Calculated properties

hydroxyl-terminated α-Al2O3(0001) at a bridging OH coverage of 15.3 nm⁻², C atom (in C4H12NSi; bonded to 3 H and C; one of 3 alike) of the adsorbed product of the step O-H* + SiH2(NHtBu)2 → O-SiH2(NHtBu)* + tBuNH2, adsorbate coverage of 0.73 per nm²
functional: r2SCAN on r2SCAN+rVV10 geometries
remark: the product may have lower forms
initial-state Bader charge of C (no core hole): 0.01 e
final-state Bader charge of C, including the core-hole charge: -1.08 e
gain in QTAIM electron population of the adsorbate due to the core hole (exaggerates the charge transfer): 0.09
full span of initial-state C 1s XPS shifts within the set of like atoms (highest − lowest): 0.13 eV

a-HfO2 (6.7 OH/nm²), C atom (bonded to H, O and C) of intact adsorbed benzaldehyde, adsorbate coverage of 0.84 per nm²
functional: r2SCAN on r2SCAN+rVV10 geometries
remark: one small patch, and a learned potential made the glass; less sure, as electrons probably drifted into a level that the hole pulls down
final-state Bader charge of C, including the core-hole charge: -0.18 e
gain in QTAIM electron population of the adsorbate due to the core hole (exaggerates the charge transfer): 0.29

4H-silicon carbide, W(i), 4H phase, in the 0 charge state
functional: r²SCAN
mean Bader charge on 3 C atoms at 2.2 Å from the defect centre: -2.67 e
mean Bader charge on 3 Si atoms at 2.2 Å from the defect centre: 2.61 e
mean Bader charge on 3 C atoms at 2.3 Å from the defect centre: -2.55 e
mean Bader charge on 2 Si atoms at 2.4 Å from the defect centre: 2.60 e
Si Bader charge (one atom, 2.5 Å from the defect center): 2.62 e
mean Bader charge on 3 Si atoms at 3.7 Å from the defect centre: 2.73 e

dried a-SiO2 with strained, exposed Si atoms and 1.4 free OH groups per nm², C atom (in C6H10; bonded to 2 C, and to Si of the surface) of reacted 3-hexyne (inserted into a surface Si-O bond), adsorbate coverage of 0.69 per nm²
functional: r2SCAN on r2SCAN+rVV10 geometries
remark: one small patch, and a learned potential made the glass; the surface is metastable, as it has a lower form; other products may be lower
initial-state Bader charge of C (no core hole): -0.63 e
final-state Bader charge of C, including the core-hole charge: -1.47 e
gain in QTAIM electron population of the adsorbate due to the core hole (exaggerates the charge transfer): 0.31

Ru(0001)-(2×2) with 0.25 ML of O in hcp sites, C atom (bonded to 2 H, O and C) of intact adsorbed EtOH, adsorbate coverage of 0.99 per nm²
functional: r2SCAN on r2SCAN+rVV10 geometries
initial-state Bader charge of C (no core hole): 0.44 e
final-state Bader charge of C, including the core-hole charge: -0.62 e
gain in QTAIM electron population of the adsorbate due to the core hole (exaggerates the charge transfer): 0.33

bare TiN(100), C atom (bonded to 3 C) of intact adsorbed Pt(MeCp)Me3, coverage 0.86 per nm²
functional: r2SCAN on r2SCAN+rVV10 geometries
remark: partly dissociated, with a bond stretched by over 18%
initial-state Bader charge of C (no core hole): 0.00 e
final-state Bader charge of C, including the core-hole charge: -1.23 e
gain in QTAIM electron population of the adsorbate due to the core hole (exaggerates the charge transfer): 0.66

Si(100)-(2×1), with one H on each dimer atom, C atom (in CH3; bonded to 3 H, and to Si of the surface) of reacted CH2 (turned into CH3 (with H from the slab, on Si)), coverage 0.85 per nm²
functional: r2SCAN on r2SCAN+rVV10 geometries
remark: other products may be lower
initial-state Bader charge of C (no core hole): -0.67 e
final-state Bader charge of C, including the core-hole charge: -1.41 e
gain in QTAIM electron population of the adsorbate due to the core hole (exaggerates the charge transfer): 0.29

gaseous (tert-butylimido)tris(ethylmethylamido)tantalum (Ta(NtBu)(NEtMe)3), C atom (bonded to N and 3 C), gas phase, single molecule
functional: r2SCAN on r2SCAN+rVV10 geometries
initial-state Bader charge of C (no core hole): 0.49 e
final-state Bader charge of C, including the core-hole charge: -0.64 e

bare Mo(110), C atom (in C3H9Si; bonded to 3 H and Si, and to Mo of the surface; one of 2 alike) of the adsorbed product of the step SiMe3(NMe2) → SiMe3* + NMe2*, coverage 0.89 per nm²
functional: r2SCAN on r2SCAN+rVV10 geometries
remark: the product may have lower forms
initial-state Bader charge of C (no core hole): -0.75 e
final-state Bader charge of C, including the core-hole charge: -1.39 e
gain in QTAIM electron population of the adsorbate due to the core hole (exaggerates the charge transfer): 0.60
full span of initial-state C 1s XPS shifts within the set of like atoms (highest − lowest): 0.06 eV

bare MgO(100), C atom (bonded to 3 H and N; one of 4 alike) of intact adsorbed Zr(NEtMe)4, coverage 0.71 per nm²
functional: r2SCAN on r2SCAN+rVV10 geometries
initial-state Bader charge of C (no core hole): 0.30 e
final-state Bader charge of C, including the core-hole charge: -0.80 e
gain in QTAIM electron population of the adsorbate due to the core hole (exaggerates the charge transfer): 0.13
full span of initial-state C 1s XPS shifts within the set of like atoms (highest − lowest): 0.56 eV

bare Rh(111), C atom (in CO; bonded to O, and to 3 Rh of the surface) of reacted COS (split into CO (on Rh) and S (on Rh)), coverage 1.01 per nm²
functional: r2SCAN on r2SCAN+rVV10 geometries
remark: other products may be lower
initial-state Bader charge of C (no core hole): 0.77 e
final-state Bader charge of C, including the core-hole charge: 0.07 e
gain in QTAIM electron population of the adsorbate due to the core hole (exaggerates the charge transfer): 1.15

clean Ir(111) surface, C atom (bonded to 3 H and C) of intact adsorbed EtCOOH, adsorbate coverage of 0.98 per nm²
functional: r2SCAN on r2SCAN+rVV10 geometries
remark: the hole is probably overscreened in this small cell
final-state Bader charge of C, including the core-hole charge: -1.11 e
gain in QTAIM electron population of the adsorbate due to the core hole (exaggerates the charge transfer): 0.35